HSE06 on r2SCAN geometries predicts that an In atom (bonded to 5 O; 2.20 Å from the defect) at an O vacancy (charge +2; the missing O was bonded to 1 In and 2 Zn; nearest metals Zn at 2.0 Å, In at 2.2 Å, Zn at 2.4 Å, Ga at 2.7 Å and Ga at 2.7 Å) in amorphous form of InGaZnO<sub>4</sub> (remark: such values missed their lab check, which had only other elements; a learned potential made the glass; the sign means little, as η is near 1) has a ¹¹⁵In nuclear quadrupole coupling constant (C_Q) of 275 MHz. r²SCAN predicts that an In atom (bonded to 6 O at 2.05 to 2.55 Å) in a-InGaO (In:Ga = 1:5) (defect-free, melt-quenched sample 3) (remark: such values missed their lab check, which had only other elements; a learned potential made the glass) has a ¹¹⁵In nuclear quadrupole coupling constant (C_Q) of 252 MHz and an asymmetry parameter of the nuclear quadrupole interaction of 0.55. HSE06 on r2SCAN geometries predicts that an In atom (bonded to 6 O at 2.09 to 2.27 Å) in amorphous In-Ga-Zn-O (In:Ga:Zn = 4:1:1) (defect-free, melt-quenched sample 6) (remark: such values missed their lab check, which had only other elements; a learned potential made the glass) has a ¹¹⁵In nuclear quadrupole coupling constant (C_Q) of 160 MHz. HSE06 on r2SCAN geometries predicts that an In atom (bonded to 5 O; to 6 O without the defect; 2.68 Å from the defect) at an O vacancy holding one H (charge +1; as H on metal; the missing O was bonded to 3 In and 1 Ga; nearest metals Ga at 1.9 Å, In at 2.1 Å, In at 2.3 Å, In at 2.7 Å and In at 3.6 Å) in a-InGaO (In:Ga = 1:2) (remark: such values missed their lab check, which had only other elements; a learned potential made the glass) has a ¹¹⁵In nuclear quadrupole coupling constant (C_Q) of 219 MHz. LAK on r2SCAN geometries gives an In atom (bonded to 6 O; 3.20 Å from the defect) at an O vacancy with one H 2.9 Å away (charge -1; as H on metal; the missing O was bonded to 4 Zn; the metals nearest to the vacant site are Zn at 1.5 Å, Zn at 1.6 Å, Zn at 1.8 Å, Zn at 2.3 Å and Zn at 3.2 Å) in a-InZnO (In:Zn = 1:2) (remark: such values missed their lab check, which had only other elements; a learned potential made the glass; it may ionize in a larger cell; metals trap two of the electrons, and in HSE06 such forms are almost never as stable as charge +1) a ¹¹⁵In nuclear quadrupole coupling constant (C_Q) of 151 MHz. LAK on r2SCAN geometries gives an In atom (bonded to 6 O; 3.68 Å from the defect) at interstitial H (charge +1; as a hydroxyl; nearest metals In at 2.4 Å, In at 2.7 Å, In at 2.7 Å, In at 2.8 Å and In at 2.8 Å) in amorphous form of In<sub>2</sub>O<sub>3</sub> (remark: such values missed their lab check, which had only other elements; a learned potential made the glass) a ¹¹⁵In nuclear quadrupole coupling constant (C_Q) of 151 MHz. HSE06 on r2SCAN geometries gives an In atom (bonded to 5 O at 2.05 to 2.23 Å) in amorphous In-Ga-Zn-O (In:Ga:Zn = 10:1:1) (defect-free, melt-quenched sample 6) (remark: such values missed their lab check, which had only other elements; a learned potential made the glass) a ¹¹⁵In nuclear quadrupole coupling constant (C_Q) of 345 MHz. r²SCAN gives an In atom (bonded to 5 O at 2.00 to 2.47 Å) in a-InZnO (In:Zn = 5:1) (defect-free, melt-quenched sample 5) (remark: such values missed their lab check, which had only other elements; a learned potential made the glass) a ¹¹⁵In nuclear quadrupole coupling constant (C_Q) of 255 MHz and an asymmetry parameter of the nuclear quadrupole interaction of 0.64. LAK on r2SCAN geometries predicts that an In atom (bonded to 5 O; 3.01 Å from the defect) at interstitial H (charge -1; as H on metal; nearest metals Zn at 1.7 Å, Zn at 1.8 Å, Zn at 2.8 Å, Zn at 3.0 Å and In at 3.0 Å) in amorphous In-Ga-Zn oxide (In:Ga:Zn = 1:1:2) (remark: such values missed their lab check, which had only other elements; a learned potential made the glass; usually not the lowest form at this charge) has a ¹¹⁵In nuclear quadrupole coupling constant (C_Q) of 293 MHz. HSE06 on r2SCAN geometries predicts that an In atom (neighbours O at 2.09, 2.11, 2.12, 2.16, 2.19 and 2.29 Å; nearest metal Zn at 3.25 Å; 2.58 Å from the defect) at interstitial H (charge +1; as a hydroxyl; nearest metals In at 2.6 Å, In at 2.6 Å, In at 2.6 Å, Ga at 2.7 Å and In at 2.8 Å) in amorphous In-Ga-Zn oxide (In:Ga:Zn = 3:1:1) (remark: such values missed their lab check, which had only other elements; a learned potential made the glass; includes a lasting rearrangement of the glass) has a ¹¹⁵In nuclear quadrupole coupling constant (C_Q) of -154 MHz and an asymmetry parameter of the nuclear quadrupole interaction of 0.68. r²SCAN predicts that an In atom (with a share of the trapped electrons; neighbours O at 2.13, 2.18 and 2.29 Å; nearest metal Zn at 2.63 Å; 2.85 Å from the defect) at interstitial H (charge -1; as a hydroxyl; nearest metals Ga at 2.3 Å, Zn at 2.4 Å, In at 2.7 Å, Zn at 2.8 Å and In at 2.9 Å) in amorphous In-Ga-Zn oxide (In:Ga:Zn = 5:1:3) (remark: such values missed their lab check, which had only other elements; a learned potential made the glass; it may ionize in a larger cell; metals trap two of the electrons, and in HSE06 such forms are almost never as stable as charge +1; includes a lasting rearrangement of the glass) has a ¹¹⁵In nuclear quadrupole coupling constant (C_Q) of 182 MHz and an asymmetry parameter of the nuclear quadrupole interaction of 0.69. HSE06 on r2SCAN geometries gives an In atom (bonded to 5 O; 3.75 Å from the defect) at an O vacancy holding one H (charge +1; as H on metal; the missing O was bonded to 3 In and 1 Zn; nearest metals In at 1.9 Å, In at 2.3 Å, In at 2.3 Å, Zn at 2.7 Å and In at 3.3 Å) in a-InZnO (In:Zn = 2:1) (remark: such values missed their lab check, which had only other elements; a learned potential made the glass) a ¹¹⁵In nuclear quadrupole coupling constant (C_Q) of 183 MHz. r²SCAN gives an In atom (bonded to 6 O; 2.65 Å from the defect) at interstitial H (charge +1; as a hydroxyl; nearest metals In at 2.6 Å, Zn at 2.7 Å, In at 2.8 Å, In at 2.8 Å and Ga at 2.9 Å) in amorphous In-Ga-Zn-O (In:Ga:Zn = 5:1:6) (remark: such values missed their lab check, which had only other elements; a learned potential made the glass) a ¹¹⁵In nuclear quadrupole coupling constant (C_Q) of -321 MHz and an asymmetry parameter of the nuclear quadrupole interaction of 0.64. r²SCAN predicts that an In atom (bonded to 5 O at 2.06 to 2.22 Å) in amorphous In-Ga-Zn-O (In:Ga:Zn = 3:2:1) (defect-free, melt-quenched sample 8) (remark: such values missed their lab check, which had only other elements; a learned potential made the glass) has a ¹¹⁵In nuclear quadrupole coupling constant (C_Q) of -164 MHz and an asymmetry parameter of the nuclear quadrupole interaction of 0.76. r²SCAN predicts that an In atom (bonded to 6 O at 2.10 to 2.33 Å) in a-InGaO (In:Ga = 2:1) (defect-free, melt-quenched sample 4) (remark: such values missed their lab check, which had only other elements; a learned potential made the glass) has a ¹¹⁵In nuclear quadrupole coupling constant (C_Q) of -149 MHz and an asymmetry parameter of the nuclear quadrupole interaction of 0.84. LAK on r2SCAN geometries gives an In atom (bonded to 4 O; 3.67 Å from the defect) at an O vacancy (charge 0; the missing O was bonded to 3 In and 1 Ga; nearest metals In at 1.7 Å, In at 2.0 Å, Ga at 2.4 Å, In at 2.7 Å and In at 3.6 Å) in a-InGaO (In:Ga = 3:1) (remark: such values missed their lab check, which had only other elements; a learned potential made the glass) a ¹¹⁵In nuclear quadrupole coupling constant (C_Q) of 197 MHz.